Computed values

DFT-PBE run on Cs3AuTe [P63/mmc] (remark: doubtful: it includes the strain energy of another functional's geometry) finished: formation enthalpy = -0.54 eV per atom
DFT (LDA) run on ordered Hf0.75Zr0.25N [C2/c] (remark: doubtful: it includes the strain energy of another functional's geometry) finished: formation enthalpy = -2.20 eV per atom
WC run on SrPbZrSnO6 [I-4] (remark: doubtful: it includes the strain energy of another functional's geometry) finished: formation enthalpy = -2.44 eV per atom
DFT (r2SCAN) run on TiMnO4 [Pmn21] (remark: not the ground state; doubtful: it includes the strain energy of another functional's geometry) finished: formation enthalpy = -2.61 eV per atom